Simulation summary

r2SCAN+rVV10 predicts that RbKNaBP2 (C2/m) has an E_form of -0.53 eV/atom. DFT (r2SCAN) gives YCuAuGe₂ (I-4m2) a real dielectric function ε1(633 nm) of -1.2 and an imaginary part of the dielectric constant at a wavelength of 633 nm of 15. DFT (r2SCAN) predicts that D0a MoNi₃ has a C44 of 103 GPa, a C55 of 73.4 GPa and a C66 of 64.4 GPa. r2SCAN+U predicts that BaFeBP₂O₉ (P-1) has a bulk modulus B of 92 GPa. hybrid DFT (HSE06) predicts that Cs₂Mg₃SnAs₄ (Cm) has a theoretical bandgap energy of 0.35 eV. r2SCAN+rVV10 gives C₁₀H₁₀AgN₃O₅ (P-1) a Bader partial charge averaged over Ag sites of 0.61 e, a Bader partial charge averaged over C sites of 0.32 e, a Bader partial charge averaged over O sites of -0.83 e, a Bader partial charge averaged over N sites of -0.57 e and a Bader partial charge averaged over H sites of 0.20 e. DFT (r2SCAN) predicts that ZrCuSiAs (P4/nmm) has a R(450 nm) of 44 %, a R(550 nm) of 49 %, a R(633 nm) of 48 % and a R(650 nm) of 48 %. DFT (r2SCAN) gives La₆Al₂GeS₁₄ (P3) a n(Ge 4p) per atom summed over filled states of 2.2, a n(S 3p) per atom summed over filled states of 4.7 and a sulfur 3p band centre (filled states only, valence band top at zero) of -2.00 eV.